Calculated properties

r2SCAN on HSE06 geometries gives the complex formed by indium replacing hafnium and fluorine replacing oxygen in monoclinic HfO2 in No. 14 (charge +1, spin 1/2, on the O site with 3 Hf at a mean 2.08 Å, about C1 symmetry, nucleus: O with 3 Hf at 2.04 to 2.19 Å, 2.77 Å from the atom with the most spin) (remark: the sign means little, as η is near 1) an oxygen-17 quadrupole coupling constant (QCC) of -1.58 MHz.
DFT-HSE06 predicts that Ca on Al's site next to Zr on Al's site in α-Al2O3 in R-3c (charge -1, spin 1/2, about C3 symmetry, nucleus: O with 3 Al at 1.82 to 1.97 Å and 1 Zr at 2.08 Å, 2.08 Å from the atom with the most spin, mean of 3 alike) (remark: the sign means little, as η is near 1) has an oxygen-17 quadrupole coupling constant (QCC) of 2.70 MHz and a η_Q of 0.90.
r2SCAN on HSE06 geometries gives the complex formed by nitrogen replacing oxygen and nitrogen replacing oxygen in magnesium oxide MgO (charge -1, spin 1/2, about D2h symmetry, nucleus: O with 6 Mg at 2.08 to 2.14 Å, 3.02 Å from the atom with the most spin, mean of 8 alike) an oxygen-17 quadrupole coupling constant (QCC) of 0.21 MHz and a spin density integrated over the atom's Voronoi cell of 0.004 electrons.